## amorphous In-Ga mixed oxide with a molar In-to-Ga ratio of 1:1, O atom (bonded to 4 In at 2.07 to 2.21 Å), undefected host, quenched structure no. 7
LAK on r2SCAN geometries results
remark: such values missed their lab check; a learned potential made the glass
C_Q(¹⁷O): 1.60 MHz

## amorphous In-Ga oxide (In:Ga = 1:5), O atom (bonded to 1 In and 2 Ga; 3.76 Å from the defect) at interstitial H (charge +1; as a hydroxyl; nearest metals Ga at 2.4 Å, Ga at 2.5 Å, In at 2.5 Å, Ga at 2.7 Å and Ga at 3.3 Å)
LAK on r2SCAN geometries results
remark: such values missed their lab check; a learned potential made the glass
C_Q(¹⁷O): 5.09 MHz

## amorphous In-Ga mixed oxide with a molar In-to-Ga ratio of 2:1, O atom (bonded to 2 In and 2 Ga; 3.36 Å from the defect) at an O vacancy holding one H (charge +1; as H on metal; the missing O was bonded to 1 In and 2 Ga; nearest metals In at 1.6 Å, Ga at 1.9 Å, Ga at 3.2 Å, In at 3.2 Å and Ga at 3.3 Å)
HSE06 on r2SCAN geometries results
remark: such values missed their lab check; a learned potential made the glass; includes a lasting rearrangement of the glass
C_Q(¹⁷O): 1.96 MHz

## amorphous Ga-Zn mixed oxide with a molar Ga-to-Zn ratio of 5:1, O atom (bonded to 2 Ga and 2 Zn at 1.88 to 2.09 Å), undefected host, quenched structure no. 3
LAK on r2SCAN geometries results
remark: such values missed their lab check; a learned potential made the glass
C_Q(¹⁷O): 1.88 MHz

## InGaZnO4 quenched into the amorphous state at 270 K ps⁻¹, O atom (bonded to 1 In and 3 Zn; 3.78 Å from the defect) at two interstitial H from a split H2 (charge 0; as one H on metal and a hydroxyl; the metals nearest to either H are Zn at 1.7 Å, In at 2.1 Å, Zn at 2.5 Å, Zn at 2.5 Å and In at 2.7 Å)
LAK on r2SCAN geometries results
remark: such values missed their lab check; a learned potential made the glass
C_Q(¹⁷O): 2.42 MHz

## amorphous In-Zn mixed oxide with a molar In-to-Zn ratio of 1:1, O atom (bonded to 1 In and 3 Zn; 3.21 Å from the defect) at an O vacancy (charge 0; the missing O was bonded to 3 In; nearest metals In at 2.0 Å, In at 2.3 Å, In at 2.6 Å, Zn at 3.2 Å and Zn at 3.3 Å)
HSE06 on r2SCAN geometries results
remark: such values missed their lab check; a learned potential made the glass; it may ionize in a larger cell
C_Q(¹⁷O): -1.87 MHz

## amorphous indium gallium zinc oxide with an atomic ratio of In:Ga:Zn = 1:4:1, O atom (bonded to 1 In and 2 Ga at 1.87 to 2.02 Å), undefected host, quenched structure no. 6
LAK on r2SCAN geometries results
remark: such values missed their lab check; a learned potential made the glass
C_Q(¹⁷O): 5.85 MHz

## amorphous indium gallium zinc oxide with an atomic ratio of In:Ga:Zn = 3:2:1, O atom (bonded to 2 In and 2 Ga; 3.16 Å from the defect) at an O vacancy (charge 0; the missing O was bonded to 1 In and 2 Ga; nearest metals In at 1.7 Å, Ga at 1.8 Å, Ga at 2.6 Å, Ga at 3.1 Å and In at 3.8 Å)
LAK on r2SCAN geometries results
remark: such values missed their lab check; a learned potential made the glass
C_Q(¹⁷O): -2.10 MHz

## amorphous indium gallium zinc oxide with an atomic ratio of In:Ga:Zn = 2:3:1, O atom (neighbours Ga at 1.91 Å (which has 4 O), In at 2.10 Å (5 O), In at 2.17 Å (6 O), Zn at 2.19 Å (5 O); 2.64 Å from the defect) at an O vacancy holding one H (charge -1; as H on metal; the missing O was bonded to 1 In, 2 Ga and 1 Zn; nearest metals Ga at 1.6 Å, Ga at 1.8 Å, Zn at 2.5 Å, In at 2.8 Å and Ga at 3.3 Å)
LAK on r2SCAN geometries results
remark: such values missed their lab check; a learned potential made the glass; metals trap two of the electrons, and in HSE06 such forms are almost never as stable as charge +1
C_Q(¹⁷O): 2.86 MHz
EFG asymmetry parameter η: 0.43

## amorphous indium gallium zinc oxide with an atomic ratio of In:Ga:Zn = 10:1:1, O atom (bonded to 2 In and 1 Ga; 3.59 Å from the defect) at an O vacancy with one H 2.7 Å away (charge -1; as H on metal; the missing O was bonded to 3 In; the metals nearest to the vacant site are Ga at 1.6 Å, In at 2.1 Å, In at 2.1 Å, In at 2.2 Å and In at 3.9 Å)
LAK on r2SCAN geometries results
remark: such values missed their lab check; a learned potential made the glass; it may ionize in a larger cell; metals trap two of the electrons, and in HSE06 such forms are almost never as stable as charge +1
C_Q(¹⁷O): 4.08 MHz

## amorphous Ga-Zn mixed oxide with a molar Ga-to-Zn ratio of 2:1, O atom (bonded to 2 Ga and 1 Zn; 2.77 Å from the defect) at an O vacancy holding two H (charge 0; as two H on metals; the missing O was bonded to 2 Ga and 1 Zn; nearest metals Ga at 2.0 Å, Zn at 2.0 Å, Ga at 2.3 Å, Ga at 3.2 Å and Ga at 3.2 Å)
LAK on r2SCAN geometries results
remark: such values missed their lab check; a learned potential made the glass
C_Q(¹⁷O): 5.44 MHz

## amorphous indium gallium zinc oxide with an atomic ratio of In:Ga:Zn = 3:1:1, O atom (bonded to 2 In and 1 Zn; 2.91 Å from the defect) at an O vacancy (charge +2; the missing O was bonded to 3 In and 1 Zn; nearest metals In at 2.2 Å, In at 2.4 Å, Zn at 2.7 Å, In at 2.7 Å and Zn at 2.9 Å)
r2SCAN results
remark: such values missed their lab check; a learned potential made the glass
C_Q(¹⁷O): 5.42 MHz
EFG asymmetry parameter η: 0.28